Computed values

Task: estimate the r2SCAN with semicore states result for an O atom (bonded to 2 Ga and 1 Zn at 1.84 to 1.98 Å) in low-density a-InGaZnO4 model with ρ = 5.53 g·cm⁻³ (defect-free, quenched sample 4) (remark: such values missed their lab check; a learned potential made the glass).
Answer: quadrupole coupling C_Q of ¹⁷O 4.93 MHz